Calculated properties

Within r2SCAN+rVV10, Sb substituting for Se in free-standing monolayer 1T-SnSe2 (remark: such values missed their lab check) is found to have an ε(1+/1-) − Ev of 0.93 eV, an Ec − ε(1+/1-) of 0.17 eV and a (+1/-1) charge transition level relative to the vacuum level of -5.40 eV.
Within r2SCAN+rVV10, the band of the O-H stretch of weakly hydrogen-bonded OH bonded to Si (2 modes per cell) at the reacting site after the step O-H* + SiMe3(NMe2) → O-SiMe3* + HNMe2 on Si0.5Ge0.5(100) with each dimer bearing OH at its Si end and H at its Ge end, on alternating sides from dimer to dimer along the row (slab model with a cell area of 1.2 nm²) (remark: one random arrangement of the alloy; the product may have lower forms) is found to have a harmonic vibrational frequency (intensity-weighted average) of 3760 1/cm and a harmonic wavenumber after deuteration (H → D) of 2737 1/cm.
Within PBEsol ΔSCF on r2SCAN+rVV10 geometries, a C atom (bonded to H, 2 C and Hf; one of 8 alike) of intact adsorbed Hf(MeCp)2Me(OMe) on amorphous Al2O3 bearing 7.2 OH groups per square nanometer (surface coverage 0.45 nm⁻²) (remark: not checked against measurements; one small patch, and a learned potential made the glass; the surface is metastable, as it has a lower form; a bond of the surface opens) is found to have a core-level C 1s binding-energy shift (relative to C bonded to H, 2 C and Hf in gaseous Hf(MeCp)2Me(OMe), a mean over 8 such atoms) of -0.44 eV.
An In atom (bonded to 6 O; 3.85 Å from the defect) at an O vacancy holding two H (charge 0; as two H on metals; the missing O was bonded to 2 In and 1 Ga; nearest metals Ga at 2.0 Å, In at 2.0 Å, In at 2.2 Å, Ga at 3.2 Å and Ga at 3.4 Å) in non-crystalline In–Ga–Zn oxide with [In]:[Ga]:[Zn] = 3:2:1 was studied in LAK on r2SCAN geometries (remark: such values missed their lab check, which had only other elements; a learned potential made the glass), where its C_Q(¹¹⁵In) equals -117 MHz.
A Ga atom (with a share of the trapped electrons; neighbours O at 1.95, 2.04 and 2.15 Å; nearest metal Ga at 2.50 Å; 1.75 Å from the defect) at an O vacancy holding one H (charge -1; as H on metal; the missing O was bonded to 3 Ga; nearest metals Ga at 1.8 Å, Ga at 1.8 Å, Ga at 2.0 Å, Ga at 3.3 Å and Ga at 3.6 Å) in amorphous In-Ga oxide (In:Ga = 1:5) was studied in r2SCAN (remark: not checked against measurements; a learned potential made the glass; metals trap two of the electrons, and in HSE06 such forms are almost never as stable as charge +1; without the cell's charged background, about 0.2 eV higher per unit of positive charge; with the core hole its sign may differ), where its initial-state ΔBE(Ga 1s) vs. the Ga mean in the defect-free film equals -0.02 eV and its initial-state Ga 1s core-level binding energy shift relative to the same atom in the defect-free structure equals -0.71 eV.
Within RPBE, B sitting interstitially at the (211) twin boundary in MoSi2 (C11b structure) (solute coverage of one atom per 0.85 nm²) (remark: not checked against measurements) is found to have a ground-state-site segregation energy from an interstitial site in bulk MoSi2 (negative if energetically favourable) of -1.15 eV.
A surface Al atom (bonded to 7 Al, and to N and O of the adsorbate; 0.3 Å above the adsorbate-free surface's top heavy atom) beside reacted NO (split into N (on Al) and O (on Al)) on adsorbate-free Al(111) (surface coverage 0.91 nm⁻²) was studied in r2SCAN ΔSCF on r2SCAN+rVV10 geometries (remark: its lab check passed, but had no case like this; other products may be lower), where its BE(Al 2p3/2) relative to the Fermi edge with single-line experimental calibration equals 73.17 eV, its Al 2p3/2 core-level shift with respect to the substrate line equals 0.52 eV, its initial-state component of the Al 2p3/2 binding energy shift with respect to the substrate line equals 0.07 eV and its Al 2p3/2 core-level shift from the substrate line (final-state part only) equals 0.45 eV.
Within G0W0@ωB97X-D3(BJ)//ωB97X-D3(BJ), gaseous AsOI2 (name: diiodooxoarsenic) (remark: not checked against measurements) is found to have a binding energy of occupied level 13, counted from the highest, with levels of like energy grouped of 13.7 eV, a binding energy of occupied level 14, counted from the highest, with levels of like energy grouped of 13.8 eV, a binding energy of occupied level 15, counted from the highest, with levels of like energy grouped of 18.0 eV, a binding energy of occupied level 16, counted from the highest, with levels of like energy grouped of 18.5 eV, a binding energy of occupied level 17, counted from the highest, with levels of like energy grouped of 21.7 eV and a binding energy of occupied level 18, counted from the highest, with levels of like energy grouped of 22.6 eV.
Gold diffusion by exchange with a vacancy in titanium boride TiB2 (P6/mmm) (replacing titanium, with a titanium-site vacancy as its partner) was studied in r2SCAN (remark: not checked against measurements; may not be converged with the cell's size), where its solute–vacancy binding energy (positive = attractive) equals 0.52 eV.
Within r2SCAN with HSE06 band edges + a hydrogenic model with r2SCAN's band mass, interstitial Li in MgZn7Se8 (F-43m) (an ordered alloy) (remark: a lower state may be missing; the host's gap may be too narrow) is found to have an ε(1+/0) − Ev of 2.47 eV and a donor ionization energy (1+/0) of 0.02 eV.
Within r2SCAN, a Ga atom (bonded to 5 O; to 4 O without the defect; 2.48 Å from the defect) at interstitial H (charge -1; as a hydroxyl; nearest metals Ga at 2.3 Å, Ga at 2.5 Å, In at 2.6 Å, Ga at 2.6 Å and In at 2.9 Å) in amorphous In-Ga oxide (In:Ga = 1:1) (remark: such values missed their lab check; a learned potential made the glass; metals trap two of the electrons, and in HSE06 such forms are almost never as stable as charge +1; includes a lasting rearrangement of the glass) is found to have a gallium-71 quadrupolar coupling C_Q of 22.1 MHz and an electric-field-gradient (EFG) asymmetry η of 0.64.
In–O bond cleavage in InF2(H2O)-OIn(OH)2(H2O) (a cluster model of In2O3) by H3PO4 in aqueous solution (extra explicit waters: 3, etchant: 1 M, path: new group binds to the metal first) was studied in r2SCAN-D4/SMD//B3LYP-D4 (remark: this method missed its lab check; the metal has fewer neighbors than in many solids, so may react far more easily than its film; the metal may hold too few waters; ωB97M-V's barriers on metals are below measured ones; forms with a further bridge, which can be much lower, were left out), where its free energy of activation ΔG_act (25 °C, max. rise from reactants or any prior minimum, even off-path) equals 24.3 kJ mol⁻¹ and its decadic logarithm of the Eyring–Polanyi rate per bond in s⁻¹ at 25 °C with etchant at 1 mol dm⁻³ equals 8.5.